Calculated properties

Within HSE06, BaNi$_{4}$O$_{8}$ (R$\bar{3}$m) is found to have a largest on-site spin moment of 1.726 μ_B. Mg$_{3}$ZnIn (C2/m) was studied in PBEsol (remark: without LO-TO splitting), where its highest-frequency Γ mode without LO–TO splitting equals 264 1/cm. The point defect v$_\text{Zr}$[0] in Zr$_{6}$AgIn (Pm$\bar{3}$) (32-atom cell) was studied in PBEsol, where its DOS within ~0.4 eV of E$_{F}$ equals 1.053 states/eV per atom. Within r²SCAN, a neutral Al-on-Au antisite (site 3 of 3) in Ba2Au4AlGe3 (P-4m2) (30-atom cell, from the pure elements) is found to have a formation enthalpy of 0.69 eV. The point defect Te$_\text{Br}$ in Cs$_{2}$HfBrI$_{5}$ (I4mm) (1 in 4) was studied in HSE06 (remark: doubtful: it includes the strain energy of another functional's geometry), where its energy of substitution equals 2.64 eV. Within HISS+SOC, the BaMgAuGa$_{2}$ (100) surface (Imm2) (4.5 Å film) is found to have a DOS within ~0.2 eV of E$_{F}$ of 0.363 states/eV per atom. Within rVV10, HfZrSnS$_{6}$ (R3) is found to have a VRH shear modulus G of 19.98 GPa, a Young's modulus (Voigt–Reuss–Hill average) of 50.67 GPa, an elastic constant C$_{11}$ of 114.1 GPa, an elastic constant C$_{12}$ of 33.54 GPa and an elastic constant C$_{13}$ of 12.62 GPa. Within PBEsol, Ag substituting for Mg (site 3 of 3) in Mg5Zn3O8 (P2/m) (1 in 10) is found to have an energy of substitution of 6.41 eV. Within HSE06, a two-dimensional crystal of InSbSeTe$_{2}$ (remark: doubtful) is found to have a CBM depth below vacuum of 4.84 eV. The point defect Mg$_\text{Ag}$ in Y$_{2}$Pd$_{5}$Ag (I4/mmm) (1 in 4) was studied in r²SCAN (remark: doubtful), where its energy of substitution equals -0.03 eV. Within r²SCAN, the point defect Ge$_\text{Si}$[0] in ordered Zr$_{2}$Ge$_{0.5}$Si$_{0.5}$ (P4/mcc) (24-atom cell) is found to have a mean outward displacement of first-shell atoms from the defect site of 0.019 Å and a maximum host-atom displacement of 0.036 Å. Within r²SCAN, the Zr$_{3}$MoC$_{2}$N$_{2}$ (010) surface (Cm) (8.0 Å film) is found to have a DOS within ~0.2 eV of E$_{F}$ of 0.390 states/eV per atom. Within r²SCAN, Ta$_{4}$Re$_{3}$Ir (Pmmm) is found to have a Θ$_{D}$ (elastic) of 349.2 K. Within PBEsol, the CoNiCuAl$_{3}$ (110) surface (P4mm) (4.1 Å film) is found to have a surface energy γ of 1.87 J/m². the IrAl$_{3}$ (110) surface (Pnma) (7.8 Å film) was studied in r²SCAN (remark: doubtful), where its electron work function equals 4.13 eV. A neutral B interstitial in Sr2Pd4As3 (C2) (36-atom cell, from the pure elements) was studied in PET-MAD-S 1.6 (machine-learned potential), where its formation enthalpy equals 0.58 eV. The point defect Ag$_\text{Pd}$ in CePdSb (P6$_{3}$/mmc) (12.5% Ag) was studied in PBEsol, where its unit cell dimension a equals 4.574 Å, its unit-cell edge length c equals 7.761 Å, its average distance from the impurity site to the 3 nearest atoms equals 2.674 Å and its atomic volume change ΔΩ/Ω$_{0}$ equals 0.603 %. Within HSE06, the ScPtAgZn (110) surface (F$\bar{4}$3m) (4.5 Å film) is found to have a computed energy band gap of 0.00 eV. W$_{7}$Mo$_{5}$ (C2/m) was studied in HSE06, where its DOS within ~0.4 eV of E$_{F}$ equals 0.384 states/eV per atom. Within HSE06, the point defect Na$_\text{In}$[0] in NaInGe$_{2}$O$_{6}$ pyroxene (40-atom cell, from the pure elements) is found to have a formation enthalpy of 4.88 eV. FeCoPdNi (P4mm) was studied in PBEsol, where its unit cell dimension a equals 2.557 Å, its unit-cell edge length c equals 7.219 Å, its mass density equals 9.844 g cm⁻³, its average distance from each atom to its closest neighbor equals 2.491 Å and its shortest nearest-neighbor distance equals 2.459 Å. Within HSE06, the point defect As$_\text{Sn}$ in Ti$_{2}$NbSn (P4$_{2}$/mmc) (1 in 8) is found to have a DOS within ~0.4 eV of E$_{F}$ of 0.891 states/eV per atom. Within r²SCAN, Ba$_{5}$Bi$_{2}$OSe (P4/mmm) is found to have a computed widest DOS gap near the Fermi level E$_{F}$ of 0.832 eV and a computed energy of the lowest unoccupied state relative to the highest occupied state of 0.832 eV. Within PET-MAD-S 1.6 (machine-learned potential), Ti$_{2}$Ta (P6/mmm) is found to have a lowest optical phonon frequency at Γ (imaginary shown as negative) of 38.39 1/cm.